Calculated properties

Task: estimate the r²SCAN result for CuUO$_2$Cl$_4$ (space group P-1).
Answer: enthalpy of formation -1.86 eV atom⁻¹

Q: What does the study of a defect (r2SCAN, against HSE06's band edges, with one trapped carrier's self-interaction removed) give for the point defect As$_{\mathrm{Se}}$ in La$_3$AlSe$_6$ (space group Cmc2$_1$)?
A: The formation energy of the defect with the Fermi level at mid-gap, under growth conditions that favour it is 0.92 eV.